crystal, symmetry, method, remark, lowest ω_opt(Γ) (< 0 if imaginary) [1/cm]
Y3Ba7O2, No. 65, SevenNet-l3i5 (machine-learned potential), -, -85.47
PtAlMn2, No. 123, GGA-PBEsol, not the ground state, 166.8
Au2ScO4, No. 88, SevenNet-l3i5 (machine-learned potential), -, 93.17
Ni7PtCuFe3, No. 47, SevenNet-0 (machine-learned potential), -, 64.28